DFT results

| formula | system | functional | remark | result |
|---|---|---|---|---|
| low quartz (SiO2) | Pd at an interstitial site | DFT (r2SCAN) | the spin is unsure; a lower state may be missing | no. of unpaired electrons for defect charge +2 2; no. of unpaired electrons for defect charge +1 1; no. of unpaired electrons for defect charge 0 0.0; no. of unpaired electrons for defect charge -1 1; no. of unpaired electrons for defect charge -2 0.0; local magnetic moment on the Pd atom in charge state +2, within its PAW sphere 1.43 Bohr magnetons |
| a-InGaZnO4 | O atom (bonded to 1 In, 2 Ga and 1 Zn at 1.86 to 2.27 Å), melt-quench model no. 6, without defects | LAK on r2SCAN geometries | such values missed their lab check; a learned potential made the glass | C_Q(¹⁷O) -2.23 MHz |